Calculated properties

Hf (No. 194), B bound to a monovacancy, vacancies in thermal equilibrium, B$_{2}$H$_{6}$ and H$_{2}$ partial pressures of 1 bar each, neglecting compound formation | r²SCAN (remark: not checked against measurements; a site further from the vacancy may bind it more) | log₁₀ solubility of B (B/host atomic ratio) at 100 °C -19.1 | log₁₀ solubility of B (B/host atomic ratio) at 400 °C -8.0 | log₁₀ solubility of B (B/host atomic ratio) at 800 °C -2.7